AuMn₃Nb₂ in P6₃/mmc | PET-OMat-S (machine-learned potential) | elastic stiffness constant C44: 64.19 GPa | Poisson's ratio νH in the Hill approximation: 0.330 | isotropic aggregate VP: 5.080 km/s | polycrystalline transverse sound velocity: 2.557 km/s | Debye temperature from elastic constants: 350.6 K
FeHf₂PtSb₂ in I4̄2d | MACE-MPA-0 (machine-learned potential) | elastic stiffness constant C44: 43.22 GPa | Poisson's ratio νH in the Hill approximation: 0.358 | isotropic aggregate VP: 4.095 km/s | polycrystalline transverse sound velocity: 1.928 km/s | Debye temperature from elastic constants: 237.7 K
SrIn in R-3m, started as R-3m | PET-OMAD-S (machine-learned potential) | elastic stiffness constant C44: 27.78 GPa | Poisson's ratio νH in the Hill approximation: 0.200 | isotropic aggregate VP: 3.332 km/s | polycrystalline transverse sound velocity: 2.041 km/s | Debye temperature from elastic constants: 204.8 K
Au₂GaInTe₄ in I4̄2m | PBEsol | elastic stiffness constant C44: 23.95 GPa | Poisson's ratio νH in the Hill approximation: 0.359 | isotropic aggregate VP: 3.191 km/s | polycrystalline transverse sound velocity: 1.498 km/s | Debye temperature from elastic constants: 159.7 K
Al₂B₂Ni in P4/mbm | PBEsol | elastic stiffness constant C44: 72.07 GPa | Poisson's ratio νH in the Hill approximation: 0.261 | isotropic aggregate VP: 8.513 km/s | polycrystalline transverse sound velocity: 4.843 km/s | Debye temperature from elastic constants: 753.4 K
CoNi₃Pd₃ in R3m | EAM (force field) | elastic stiffness constant C44: 45.47 GPa | Poisson's ratio νH in the Hill approximation: 0.350 | isotropic aggregate VP: 4.716 km/s | polycrystalline transverse sound velocity: 2.266 km/s | Debye temperature from elastic constants: 323.3 K
Cu₂GaMg in I4̄m2 | MACE-MPA-0 (machine-learned potential) | elastic stiffness constant C44: 38.20 GPa | Poisson's ratio νH in the Hill approximation: 0.366
Mg2TiHg in P4/mmm | MACE-MPA-0 (machine-learned potential) | elastic stiffness constant C44: 52.12 GPa | Poisson's ratio νH in the Hill approximation: 0.269
As₂Bi₄S₃ in P3̄m1 | SevenNet-l3i5+D3(BJ) (machine-learned potential) | elastic stiffness constant C44: 33.62 GPa | Poisson's ratio νH in the Hill approximation: 0.294
CaPt2ZnGa in P4/nmm | PET-OMat-S (machine-learned potential) | elastic stiffness constant C44: 31.72 GPa | Poisson's ratio νH in the Hill approximation: 0.369 | isotropic aggregate VP: 3.754 km/s | polycrystalline transverse sound velocity: 1.708 km/s | Debye temperature from elastic constants: 214.9 K
GeRu₃Si₂Ti₃ in P6̄2m | SevenNet-0 (machine-learned potential) | elastic stiffness constant C44: 42.04 GPa | Poisson's ratio νH in the Hill approximation: 0.432 | isotropic aggregate VP: 5.163 km/s | polycrystalline transverse sound velocity: 1.783 km/s | Debye temperature from elastic constants: 246.0 K
Cd3MgS2Te2 in R3m | MACE-MPA-0 (machine-learned potential) | elastic stiffness constant C44: 12.71 GPa | Poisson's ratio νH in the Hill approximation: 0.344 | isotropic aggregate VP: 3.626 km/s | polycrystalline transverse sound velocity: 1.768 km/s | Debye temperature from elastic constants: 188.7 K